Computed values

crystal, system, theory, remark, result
Ir substituted for one Ti atom 4.2 Å below the TiN(100) surface, -, RPBE on rescaled rev-vdW-DF2 geometries, the same calculation in rev-vdW-DF2 missed its lab check on pure metals, "substitution energy (Ir taken from solid Ir, Ti returned to solid Ti) 6.64 eV"
"Nb_Ti in TiSi(210) (Si/Ti-terminated, site depth 3.1 Å)", axes b < c < a, BEEF-vdW on rescaled rev-vdW-DF2 geometries, the same calculation in rev-vdW-DF2 missed its lab check on pure metals, "substitution energy (Nb taken from solid Nb, Ti returned to solid Ti) 0.12 eV; segregation energy (from the like site 5.1 Å deep, negative if this site is favored) -0.09 eV"
Si-terminated C49-TiSi₂(021) surface with one Si atom 5.1 Å below it replaced by Pt, axes a < c < b, RPBE on rescaled rev-vdW-DF2 geometries, the same calculation in rev-vdW-DF2 missed its lab check on pure metals; the real surface would probably be partly covered by its own adatoms, "substitution energy (Pt taken from solid Pt, Si returned to solid Si) -0.32 eV"
"As_Ti in Ti₅Si₃(0001) (Si/Ti-terminated, site depth 1.1 Å)", As relaxes off the site, BEEF-vdW on rescaled rev-vdW-DF2 geometries, the same calculation in rev-vdW-DF2 missed its lab check on pure metals, "substitution energy (As taken from gaseous AsH3 minus 3/2 H2, Ti returned to solid Ti) 0.92 eV; segregation energy (from the like site 3.8 Å deep, negative if this site is favored) -0.76 eV"
substitutional In at a site 4.4 Å below the Ru(10-11) surface, -, rev-vdW-DF2, this method missed its lab check on pure metals, "substitution energy (In taken from gaseous InH3 minus 3/2 H2, Ru returned to solid Ru) -1.01 eV"
one Nb dopant at a first-layer Rh lattice site of the Rh(100) slab, -, rev-vdW-DF2, this method missed its lab check on pure metals, "substitution energy (Nb taken from solid Nb, Rh returned to solid Rh) -1.41 eV; segregation energy (from the like site 3.7 Å deep, negative if this site is favored) 0.25 eV"
Sb substituting for Ta in amorphous Ir₄₅Ta₅₅, mean over sites, r2SCAN meta-GGA, not checked against measurements; a learned potential made the glass; only 2 sites gave a value, substitution energy (against bulk Sb and bulk Ta) 1.07 eV
Ga_Ni in FM Ni(100) (site depth 5.2 Å), -, BEEF-vdW on rescaled rev-vdW-DF2 geometries, the same calculation in rev-vdW-DF2 missed its lab check on pure metals, "substitution energy (Ga taken from gaseous GaH3 minus 3/2 H2, Ni returned to ferromagnetic solid Ni) -2.35 eV"
Sb on Cu's site in amorphous Cu50Ta50, mean over sites, RPBE on r²SCAN geometries, not checked against measurements; a learned potential made the glass; only 2 sites gave a value, substitution energy (against bulk Sb and bulk Cu) 0.30 eV
Si-terminated ZrSi₂(021) surface with one Si atom at 5.3 Å depth replaced by Ta, "axes c < a < b, Ta relaxes off the site", RPBE on rescaled rev-vdW-DF2 geometries, the same calculation in rev-vdW-DF2 missed its lab check on pure metals, "substitution energy (Ta taken from solid Ta, Si returned to solid Si) 2.66 eV"
Sc in place of one Mo atom 0.7 Å below the stepped Mo(321) surface, -, rev-vdW-DF2, this method missed its lab check on pure metals, "substitution energy (Sc taken from solid Sc, Mo returned to solid Mo) -1.15 eV; segregation energy (from the like site 4.0 Å deep, negative if this site is favored) -0.97 eV"
Ge substituting for W in amorphous Ru₄₆W₂₈N₂₆, mean over sites, RPBE on r²SCAN geometries, not checked against measurements; a learned potential made the glass; only 2 sites gave a value, substitution energy (against bulk Ge and bulk W) 1.26 eV
Al-terminated NiAl(100) surface with one Al atom at 5.7 Å depth replaced by Nb, -, RPBE on rescaled rev-vdW-DF2 geometries, the same calculation in rev-vdW-DF2 missed its lab check on pure metals; the clean slab may be magnetic, "substitution energy (Nb taken from solid Nb, Al returned to solid Al) 1.57 eV"
H in place of one N atom 2.4 Å below the N-terminated ε-TaN(10-11) surface, -, RPBE on rescaled rev-vdW-DF2 geometries, "the same calculation in rev-vdW-DF2 missed its lab check on pure metals; metastable, as the impurity lies lower away from the site", "substitution energy (H taken from gaseous ½ H2, N returned to gaseous NH3 minus 3/2 H2) 2.00 eV; segregation energy (from the like site 4.8 Å deep, negative if this site is favored) -0.45 eV"
Sn_Si in the outermost plane of the mixed Mo/Si-terminated tetragonal MoSi₂(110) surface, Sn relaxes off the site, BEEF-vdW on rescaled rev-vdW-DF2 geometries, the same calculation in rev-vdW-DF2 missed its lab check on pure metals, "substitution energy (Sn taken from solid α-Sn, Si returned to solid Si) 0.14 eV; segregation energy (from the like site 4.5 Å deep, negative if this site is favored) -2.06 eV"
Y on W's site in amorphous W2C, mean over sites, RPBE on r²SCAN geometries, not checked against measurements; a learned potential made the glass, substitution energy (against bulk Y and bulk W) 0.02 eV
Mg substituting for Zr in amorphous Ru₅₀Zr₅₀, mean over sites, PBEsol on r²SCAN geometries, not checked against measurements; a learned potential made the glass; only 1 site gave a value, substitution energy (against bulk Mg and bulk Zr) 1.14 eV
Sc-terminated ScSi(010) surface with one Sc atom at 4.8 Å depth replaced by Ag, axes c < a < b, RPBE on rescaled rev-vdW-DF2 geometries, the same calculation in rev-vdW-DF2 missed its lab check on pure metals, "substitution energy (Ag taken from solid Ag, Sc returned to solid Sc) 2.40 eV"
"Nb_Ru in RuAl(110) (Al/Ru-terminated, site depth 2.1 Å)", -, rev-vdW-DF2, this method missed its lab check on pure metals, "substitution energy (Nb taken from solid Nb, Ru returned to solid Ru) -0.45 eV; segregation energy (from the like site 4.2 Å deep, negative if this site is favored) -1.00 eV"
substitutional Nb at a site 4.6 Å below the Ta(110) surface, -, r²SCAN+rVV10 on rescaled rev-vdW-DF2 geometries, the same calculation in rev-vdW-DF2 missed its lab check on pure metals, "substitution energy (Nb taken from solid Nb, Ta returned to solid Ta) 0.00 eV"
Rh in place of one Co atom in the top plane of the Co/Si-terminated CoSi2(110) surface, -, BEEF-vdW on rescaled rev-vdW-DF2 geometries, the same calculation in rev-vdW-DF2 missed its lab check on pure metals, "substitution energy (Rh taken from solid Rh, Co returned to ferromagnetic solid Co) -0.82 eV; segregation energy (from the like site 3.8 Å deep, negative if this site is favored) -0.86 eV"
Hf in place of one Ni atom 1.6 Å below the Ni/Si-terminated NiSi(010) surface, "axes b < a < c, Hf relaxes off the site", r²SCAN+rVV10 on rescaled rev-vdW-DF2 geometries, "the same calculation in rev-vdW-DF2 missed its lab check on pure metals; metastable, as a structure with a displaced host atom lies lower", "substitution energy (Hf taken from solid Hf, Ni returned to ferromagnetic solid Ni) 0.69 eV; segregation energy (from the like site 5.0 Å deep, negative if this site is favored) -1.69 eV"
substitutional Mn at a site 3.6 Å below the Cu(100) surface, -, rev-vdW-DF2, this method missed its lab check on pure metals, "substitution energy (Mn taken from a free Mn atom, Cu returned to solid Cu) -3.42 eV; segregation energy (from the like site 5.4 Å deep, negative if this site is favored) 0.03 eV"